Simulation summary

## CdHg<sub>5</sub>Te<sub>6</sub> in No. 1, neutral interstitial hydrogen, 24-atom supercell, referenced to the pure elements
PET-MAD-S 1.6 (machine-learned potential) results
E<sub>f</sub>: 0.82 eV

## Sn<sub>3</sub>Ge<sub>4</sub> in No. 8, neutral germanium-site vacancy (site 4 of 8), Sn-rich environment, 42 atoms per supercell
MACE-MPA-0 (machine-learned potential) results
E<sub>f</sub>: 1.06 eV

## NaLi2Sb in Fm-3m, neutral Na-on-Li antisite, 32-atom cell, from the pure elements
PBEsol+D3(BJ) results
remark: doubtful: it includes the strain energy of another functional's geometry
E<sub>f</sub>: 0.41 eV

## TaMo2SnS8 in P-6m2, neutral Mo vacancy, 36-atom cell, from the pure elements
r²SCAN+rVV10 results
E<sub>f</sub>: 5.80 eV

## SrMg<sub>2</sub>Ti<sub>2</sub>O<sub>7</sub> in No. 44, neutral magnesium-on-titanium antisite defect, 24-atom supercell, referenced to the pure elements
r²SCAN+D3(BJ) results
remark: doubtful: it includes the strain energy of another functional's geometry
E<sub>f</sub>: 6.36 eV

## Mo<sub>2</sub>Al in No. 164, neutral aluminum-site vacancy, Al-rich environment, 27 atoms per supercell
r2SCAN results
E<sub>f</sub>: 2.91 eV

## V<sub>6</sub>WMo in No. 38, neutral interstitial hydrogen, 32-atom supercell, referenced to the pure elements
r2SCAN results
E<sub>f</sub>: -0.24 eV

## SrSnS2 in Pmn21, neutral S vacancy (next to 5 Sn and 1 Sr), 32-atom cell, from the pure elements
PET-OMat-S (machine-learned potential) results
E<sub>f</sub>: 2.38 eV